First-principles data

formula; space group; case; theory; remark; result
4H-SiC; P63mc, no. 186; Mn atom occupying a Si lattice site, 4H polytype, charge -1, spin 2, on the quasi-cubic site of Si, about Cs symmetry, nucleus: Si with 4 C at 1.87 to 1.91 Å, 3.1 Å from the atom with the most spin, mean of 3 alike; PBEsol on HSE06 geometries; -; local spin population from Voronoi analysis 0.025 electrons
monoclinic HfO2; P21/c; Si on Hf's site next to a vacancy of Hf, charge -3, spin 1/2, about C1 symmetry, nucleus: Si with 4 O at 1.58 to 1.72 Å and 1 Hf at 2.84 Å, part of the defect, 3.41 Å from the atom with the most spin; DD-PBE0 on HSE06 geometries; -; local spin population from Voronoi analysis 0.000 electrons
Si-I; -; substitutional Co atom, charge -2, spin 3/2, about Td symmetry, nucleus: Co with 4 Si at 2.31 Å, part of the defect and with the most spin; PBEsol on HSE06 geometries; sensitive to the k-mesh; local spin population from Voronoi analysis 1.218 electrons
alpha-quartz SiO2; P3221; P on O's site, charge +1, spin 1, about C1 symmetry, nucleus: Si with 3 O at 1.58 to 1.60 Å and 1 P at 2.21 Å, 2.21 Å from the atom with the most spin; PBEsol on HSE06 geometries; the ground state is unsure; local spin population from Voronoi analysis 0.049 electrons
sinoite (Si2N2O); -; Zn atom occupying a Si lattice site, charge 0, spin 1, about C1 symmetry, nucleus: Si with 1 O at 1.62 Å and 3 N at 1.71 to 1.74 Å, 1.74 Å from the atom with the most spin, mean of 2 alike; PBEsol on HSE06 geometries; -; local spin population from Voronoi analysis 0.003 electrons
β-Si3N4; P63/m; Fe on Si's site, charge -2, spin 2, about Cs symmetry, nucleus: Si with 4 N at 1.65 to 1.75 Å, 3.08 Å from the atom with the most spin; HSE06; -; "local spin population from Voronoi analysis 0.011 electrons; integrated p spin density inside the atomic PAW sphere 0.003 electrons; d-projected spin magnetization within the atom's PAW sphere 0.004 electrons"